Simulation summary

| Compound | Space group | Case | Method | Result |
|---|---|---|---|---|
| tetragonal AgCuIn2S4 (100) surface | I-42m | film 5.6 angstroms in thickness | vdW-DF3-opt2 | calculated min. direct gap 1.409 eV |
| tetragonal W2RhCo | I4/mmm | vanadium-for-W substitution, sublattice concentration 1/16 | SOGGA | average DOS within approximately ±0.4 eV of the Fermi level 0.648 states/eV per atom |
| monoclinic ZrPt2S6 | C2/m | sheet, thickness 1 layer | r2SCAN+D3(BJ)+SOC | valence band maximum below the vacuum level 6.30 eV |
| tetragonal TaW2 | I4/mmm | neutral W vacancy defect (Vac_W), supercell size: 27 atoms | HSE06 | average DOS within approximately ±0.4 eV of the Fermi level 0.399 states/eV per atom |